Calculated properties

half-OH, half-H terminated Si(100)-(2×1) surface (one of each per dimer, every OH on the same side of the row), etch step (*Si)2(*SiH)Si(OH) + HCl(g) → (*Si)2(*SiH)SiCl + H2O(g) (HCl replacing OH), 1.18 nm² supercell; ωB97M-V//r2SCAN+rVV10 with a CCSD(T) cluster correction (remark: r2SCAN+rVV10 missed its lab check on barriers); Ea from the adsorbed state: 0.65 eV; TS energy relative to separated reactants: 0.23 eV; ETS − E_products(ads): 0.89 eV
amorphous SiO2 surface with an OH density of 4.1 nm⁻², reaction [C4H12NSi]* + Mo(C6H6)2 → [C4H12NSi]Mo(C6H6)* + C6H6 at a full inhibitor layer of bis(dimethylamino)dimethylsilane (bound by SiMe2(NMe2)2 + H* → SiC4H12N* + C2H7N; 2.1 per nm²), surface cell area 1.45 nm²; HSE06-D3(BJ)//r2SCAN+rVV10 (remark: not checked against measurements; from a constrained structure, not a true saddle; one patch of a glass that a learned potential made; the slab has a lower form); activation barrier relative to the adsorbed state: 1.99 eV